Calculated properties

amorphous InGaZnO4 with a low mass density of 5.53 g cm⁻³, O atom (bonded to 1 Ga and 3 Zn; 3.80 Å from the defect) at an O vacancy (charge 0; the missing O was bonded to 1 In, 1 Ga and 1 Zn; nearest metals Zn at 2.2 Å, In at 2.2 Å, Ga at 2.6 Å, Zn at 3.2 Å and Zn at 3.3 Å) by LAK on r2SCAN geometries (remark: such values missed their lab check; a learned potential made the glass; it may ionize in a larger cell) -> quadrupole coupling C_Q of ¹⁷O 1.41 MHz